Simulation summary

transition-state theory on ωB97M-V//r2SCAN+rVV10 predicts that H2 adsorbed on β-Si3N4(0001) with 6.0 OH and 6.0 NH per nm², carrying the product of Ru(dmbd)(CO)3 → Ru(dmbd)(CO)2* + CO (1.50 nm² cell) (remark: not checked against measurements; the slab has a lower form) has a log10 of the rate coefficient for molecular desorption in s⁻¹ at 150 °C of 12.7, a log10 of the rate coefficient for molecular desorption in s⁻¹ at 250 °C of 12.8, a log10 of the rate coefficient for molecular desorption in s⁻¹ at 350 °C of 12.7 and a log10 of the rate coefficient for molecular desorption in s⁻¹ at 450 °C of 12.7.

transition-state theory on r2SCAN+rVV10 predicts that methoxo(methyl)bis(methylcyclopentadienyl)hafnium adsorbed on a full inhibitor layer of (dimethylamino)trimethylsilane (bound by SiMe3(NMe2) → SiC5H14N* + ½ H2; 2.0 per nm²) on bare W(110) surface (1.48 nm² cell) (remark: not checked against measurements; with estimated vibrations) has a log10 of the rate coefficient for molecular desorption in s⁻¹ at 150 °C of 12.9.

transition-state theory on HSE06-D3(BJ)//r2SCAN+rVV10 gives H2 adsorbed on a full inhibitor layer of butylphosphonic acid (bound by BuPO3H2 + OH* → PC4H10O3* + H2O; 3.4 per nm²) on amorphous SiO2 film surface with an areal OH density of 4.1/nm² (1.45 nm² cell) (remark: r2SCAN+rVV10 missed its lab check on layers' densities and losses; one patch of a glass that a learned potential made; the slab has a lower form) a log10 of the rate coefficient for molecular desorption in s⁻¹ at 150 °C of 12.7, a log10 of the rate coefficient for molecular desorption in s⁻¹ at 250 °C of 12.9, a log10 of the rate coefficient for molecular desorption in s⁻¹ at 350 °C of 12.9 and a log10 of the rate coefficient for molecular desorption in s⁻¹ at 450 °C of 12.9.

transition-state theory on HSE06-D3(BJ)//r2SCAN+rVV10 predicts that Si2H6 adsorbed on Si(110) slab with one H adsorbed on each Si atom of the top layer (1.25 nm² cell) (remark: not checked against measurements) has a log10 of the rate coefficient for molecular desorption in s⁻¹ at 150 °C of 12.0, a log10 of the rate coefficient for molecular desorption in s⁻¹ at 250 °C of 12.5, a log10 of the rate coefficient for molecular desorption in s⁻¹ at 350 °C of 12.9 and a log10 of the rate coefficient for molecular desorption in s⁻¹ at 450 °C of 13.1.

transition-state theory on rev-vdW-DF2//r2SCAN+rVV10 gives a full inhibitor layer of diethyl sulfide (bound by Et2S → Et2S*) on amorphous HfO2 film surface with an areal OH density of 6.7/nm² (1.19 nm² cell, 2.5 molecules per nm²) (remark: r2SCAN+rVV10 missed its lab check on layers' densities and losses; one patch of a glass that a learned potential made; this layer may not form) a log10 of the rate coefficient for molecular desorption in s⁻¹ at 150 °C of 10.2, a log10 of the rate coefficient for molecular desorption in s⁻¹ at 250 °C of 11.5, a log10 of the rate coefficient for molecular desorption in s⁻¹ at 350 °C of 12.3 and a log10 of the rate coefficient for molecular desorption in s⁻¹ at 450 °C of 12.9.

transition-state theory on r2SCAN+rVV10 gives a full inhibitor layer of aniline (bound by aniline → aniline*) on amorphous Al2O3 with 7.2 × 10¹⁴ F atoms/cm² (1.11 nm² cell, 0.9 molecules per nm²) (remark: this method missed its lab check on layers' densities and losses; one more molecule would fit; one patch of a glass that a learned potential made; the slab has a lower form) a log10 of the rate coefficient for molecular desorption in s⁻¹ at 150 °C of -4.0, a log10 of the rate coefficient for molecular desorption in s⁻¹ at 250 °C of 0.3, a log10 of the rate coefficient for molecular desorption in s⁻¹ at 350 °C of 3.1 and a log10 of the rate coefficient for molecular desorption in s⁻¹ at 450 °C of 5.2.

transition-state theory on optB88-vdW//r2SCAN+rVV10 gives an inhibitor layer of pyridine (bound by pyridine → pyridine*) on bare Ru(0001) (1.57 nm² cell, 0.6 molecules per nm²) (remark: r2SCAN+rVV10 missed its lab check on layers' densities and losses) a log10 of the rate coefficient for molecular desorption in s⁻¹ at 150 °C of -8.4, a log10 of the rate coefficient for molecular desorption in s⁻¹ at 250 °C of -3.3, a log10 of the rate coefficient for molecular desorption in s⁻¹ at 350 °C of 0.0 and a log10 of the rate coefficient for molecular desorption in s⁻¹ at 450 °C of 2.5.

transition-state theory on rev-vdW-DF2//r2SCAN+rVV10 gives bis(ethylcyclopentadienyl)ruthenium adsorbed on a full inhibitor layer of trimethoxy(propyl)silane (bound by Si(nPr)(OMe)3 → SiC5H13O2* + CH3O*; 1.7 per nm²) on clean TiN(100) (1.78 nm² cell) (remark: not checked against measurements; its electronic state is in doubt; with estimated vibrations) a log10 of the rate coefficient for molecular desorption in s⁻¹ at 150 °C of 12.5.

transition-state theory on optB88-vdW//r2SCAN+rVV10 gives methoxo(methyl)bis(methylcyclopentadienyl)hafnium adsorbed on a full inhibitor layer of butanethiol (bound by BuSH → C4H9S* + ½ H2; 6.1 per nm²) on bare Cu(111) (1.48 nm² cell) (remark: not checked against measurements; with estimated vibrations) a log10 of the rate coefficient for molecular desorption in s⁻¹ at 150 °C of 10.8 and a log10 of the rate coefficient for molecular desorption in s⁻¹ at 250 °C of 12.4.